Calculated properties

crystal, system, method, remark, quadrupole coupling C_Q of ²H [MHz], field-gradient asymmetry η
low-density non-crystalline InGaZnO4 (mass density 4.75 g/cm³), "H atom (of a hydroxyl; nearest O at 1.000 and 1.70 Å; its O has Ga at 1.87 Å (which has 4 O), Ga at 1.90 Å (4 O)) at interstitial H (charge +1; as a hydroxyl; nearest metals Ga at 2.5 Å, Ga at 2.5 Å, Zn at 2.6 Å, In at 2.9 Å and In at 3.2 Å)", r²SCAN, "such values missed their lab check, which had only other elements; a learned potential made the glass; the structure isn't a minimum in HSE06", 0.193, 0.12